a hexagonal SrNiH3(10-11) slab (P63/mmc) (no spin) was studied in DFT (r2SCAN), where its surface energy equals 0.80 J/m².
a hexagonal V4CAs3(10-11) slab (P63/mmc) was studied in DFT (r2SCAN), where its surface energy equals 1.92 J/m².
a cubic LuB12(100) slab (Fm-3m) was studied in DFT (r2SCAN), where its surface energy equals 2.71 J/m².
a hexagonal Sc2WB6(10-10) slab (P6/mmm) was studied in DFT (r2SCAN), where its surface energy equals 2.99 J/m².
Within r2SCAN+rVV10, an orthorhombic ordered ZnSb0.5As0.5(100) slab (P212121) is found to have a surface energy of 0.63 J/m².
The (01-15) facet of rhombohedral (S6)(As4O6) (R-3m) was studied in r2SCAN+rVV10, where its surface energy equals 0.15 J/m².
Within DFT (r2SCAN), an orthorhombic MgMnB4(131) slab (Cmmm) is found to have a surface energy of 2.10 J/m².
Within DFT (r2SCAN), an orthorhombic LaSiP2F(110) slab (Pca21) is found to have a surface energy of 0.66 J/m².